| Compound | System | Method | Arsenic-75 quadrupolar coupling constant C_Q [MHz] | Spin density integrated over the atom's Voronoi cell [electrons] |
|---|---|---|---|---|
| zinc-blende GaAs | Ga(As)–O(As), charge 0, spin 1/2, about C1 symmetry, nucleus: As with 4 Ga at 2.46 to 2.52 Å, 3.77 Å from the atom with the most spin | DD-PBE0 on HSE06 geometries | 31.0 | 0.075 |